Simulation summary

Task: estimate the DFT-HSE06 result for trigonal W₄As₃S₈ (P-3).
Answer: theoretical least direct gap 2.01 eV and theoretical band gap with spin-orbit coupling 1.21 eV

Task: estimate the DFT-HSE06 result for NaSrLaW3O12 (I-4).
Answer: theoretical least direct gap 4.50 eV, density 6.36 g/cm³ and energy above competing phases 24 meV/atom

Q: What does DFT-HSE06 give for chalcopyrite InGaSb₂?
A: The theoretical least direct gap is 0.58 eV and the theoretical band gap with spin-orbit coupling is 0.33 eV.
Experimentally, Ga0.5In0.5Sb (alloy, F-43m) has a band gap of 0.34 eV.

Task: estimate the HSE06+D3 result for cubic Cd₄Al₆Te₁₃ (I-43m).
Answer: theoretical least direct gap 1.40 eV, theoretical band gap with spin-orbit coupling 1.36 eV, density 4.55 g/cm³ and energy above competing phases 219 meV/atom